Computed values

* bare (0001)-oriented ruthenium surface, C atom (bonded to 3 H and N; one of 6 alike) of intact adsorbed Al(NMe2)3, areal coverage of 0.99 per square nanometer: RPBE ΔSCF on r²SCAN+rVV10 geometries (remark: not checked against measurements) core-level C 1s binding-energy shift (relative to C bonded to 3 H and N in gaseous Al(NMe2)3, after adding the adsorbate-free surface's work function) -0.71 eV
* Ir(111) surface with a 1/4 ML (2×2) oxygen overlayer in fcc hollow sites, C atom (in C10H28N5Ta; bonded to 3 H and N; one of 9 alike) of reacted Ta(NMe2)5 (split into C10H28N5Ta (on Ir and O) and 2 × H (on Ir)), areal coverage of 0.98 per square nanometer: PBEsol ΔSCF on r²SCAN+rVV10 geometries (remark: not checked against measurements; other products may be lower) C 1s photoemission binding-energy shift ΔE$_{b}$ from the C site bonded to 3 H and N in the gas-phase PDMAT precursor, corrected by adding the surface's pre-adsorption work function 0.71 eV
* (2×1)-reconstructed Si(100) surface with each dimer atom capped by one H, C atom (in C7H10Ru; bonded to 2 H and 2 C) of the adsorbed product of the step Si-H* + Ru(EtCp)(dmpd) → Si-Ru(EtCp)* + Hdmpd (dmpd = 2,4-dimethylpentadienyl), areal coverage of 0.85 per square nanometer: r²SCAN ΔSCF on r²SCAN+rVV10 geometries (remark: not checked against measurements; the product may have lower forms) core-level C 1s binding-energy shift (relative to C bonded to 2 H and 2 C in gaseous Ru(EtCp)(dmpd)) -0.29 eV, initial-state part of the C 1s shift (relative to C bonded to 2 H and 2 C in gaseous Ru(EtCp)(dmpd)) 0.96 eV, final-state (screening) part of the C 1s shift (relative to C bonded to 2 H and 2 C in gaseous Ru(EtCp)(dmpd)) -1.25 eV
* bare a-InGaZnO$_{4}$, C atom (in C5H5; bonded to H and 2 C; one of 4 alike) of reacted MgCp2 (split into C5H5Mg (on O and Zn) and C5H5 (on In)), areal coverage of 0.86 per square nanometer: PBEsol ΔSCF on r²SCAN+rVV10 geometries (remark: not checked against measurements; one small patch, and a learned potential made the glass; other products may be lower) C 1s BE shift from Cp2Mg vapor (reference atom: C bonded to H, 2 C and Mg) -0.68 eV
* am-SiO$_{2}$ with a surface OH concentration of 4.1 per nm², C atom (in a molecule with no bond to the surface; bonded to 3 H and C; C-C 1.52 Å; one of 2 alike) of intact adsorbed Zr(NEtMe)4, areal coverage of 0.69 per square nanometer: r²SCAN ΔSCF on r²SCAN+rVV10 geometries (remark: not checked against measurements; one small patch, and a learned potential made the glass; the surface is metastable, as it has a lower form; at best metastable, as a reacted form is lower) core-level C 1s binding-energy shift (relative to C bonded to 3 H and C in gaseous Zr(NEtMe)4) 0.03 eV, initial-state part of the C 1s shift (relative to C bonded to 3 H and C in gaseous Zr(NEtMe)4) 0.63 eV, final-state (screening) part of the C 1s shift (relative to C bonded to 3 H and C in gaseous Zr(NEtMe)4) -0.60 eV
* bare (111)-oriented rhodium surface, C atom (bonded to 3 H and N; one of 2 alike) of intact adsorbed SiMe3(NMe2), areal coverage of 1.01 per square nanometer: r²SCAN ΔSCF on r²SCAN+rVV10 geometries (remark: not checked against measurements) shift in carbon 1s binding energy, after adding the work function of the surface without adsorbate, from that of C bonded to 3 H and one N in N,N-dimethyltrimethylsilylamine vapour -0.62 eV, initial-state shift ΔE$_{init}$(C 1s) relative to C bonded to 3 H and N in a free SiMe3(NMe2) molecule, corrected by adding the work function of the slab without adsorbate 1.90 eV, relaxation contribution to the C 1s XPS chemical shift (referenced to C with 3 H and one N as bonded neighbors in TMSDMA vapor, work function of the surface before adsorption added) -2.52 eV
* bare (110)-oriented molybdenum surface, C atom (in C2H6N; bonded to 3 H and N; one of 4 alike) of reacted Sn(NMe2)4 (split into C4H12N2Sn (on Mo) and 2 × C2H6N (on Mo)), areal coverage of 0.89 per square nanometer: PBEsol ΔSCF on r²SCAN+rVV10 geometries (remark: not checked against measurements; other products may be lower) C 1s core-electron binding energy shift (ΔCEBE) relative to C attached to 3 H and one N in gaseous TDMASn, corrected by adding the work function of the surface without adsorbates -0.85 eV
* bare (111)-oriented copper surface, C atom (bonded to 3 H and O; one of 3 alike) of intact adsorbed Si(nPr)(OMe)3, areal coverage of 0.67 per square nanometer: RPBE ΔSCF on r²SCAN+rVV10 geometries (remark: not checked against measurements) core-level C 1s binding-energy shift (relative to C bonded to 3 H and O in gaseous Si(nPr)(OMe)3, after adding the adsorbate-free surface's work function) -0.85 eV
* bare CoSi$_{2}$(111) slab whose topmost trilayer is Si–Co–Si, C atom (bonded to 2 H, N and C; one of 4 alike) of intact adsorbed Zr(NEtMe)4, areal coverage of 0.91 per square nanometer: RPBE ΔSCF on r²SCAN+rVV10 geometries (remark: not checked against measurements) core-level C 1s binding-energy shift (relative to C bonded to 2 H, N and C in gaseous Zr(NEtMe)4, after adding the adsorbate-free surface's work function) 0.04 eV
* (001)-oriented monoclinic HfO$_{2}$ after surface hydroxylation (7.6 × 10¹⁴ OH/cm² in bridging sites), C atom (in C6H18N3Sn; bonded to 3 H and N; C-N 1.47 Å) of the adsorbed product of the step O-H* + Sn(NMe2)4 → O-Sn(NMe2)3* + HNMe2, areal coverage of 0.95 per square nanometer: PBEsol ΔSCF on r²SCAN+rVV10 geometries (remark: not checked against measurements; the product may have lower forms) C 1s core-level shift relative to C bonded to 3 H and N in gas-phase Sn(NMe2)4 -0.48 eV
* SiO2 on the polar faces of 4H-SiC (model 3), C atom (bonded to 1 F at 1.43 Å and 3 Si at 1.88 to 1.90 Å; bonded to the added F; 0.8 Å into the 4H-SiC from the interface at the C face (000-1) of 4H-SiC) at a C dangling bond (backed by three Si) with added F (charge -2; 0.1 Å into the 4H-SiC from the interface at the C face (000-1) of 4H-SiC) in a stack: PBEsol ΔSCF on HSE06 geometries (remark: atoms' shifts narrowly missed their lab check; one small model of the interface) ΔBE(C 1s) vs. the interior average of defect-free 4H-SiC 1.08 eV, initial-state term of the C 1s XPS chemical shift, measured from the mean peak position within the 4H-SiC of the defect-free model 0.73 eV, core-hole relaxation contribution to the C 1s chemical shift vs. the defect-free 4H-SiC interior average 0.35 eV
* bare AlN(10$\bar{1}$0) surface, C atom (bonded to O, and to Al of the surface) of intact adsorbed CO, areal coverage of 1.08 per square nanometer: HSE06 ΔSCF on r²SCAN+rVV10 geometries (remark: not checked against measurements; less sure, as electrons probably drifted into a level that the hole pulls down) C 1s binding energy shift relative to C bonded to O in gas-phase CO -3.14 eV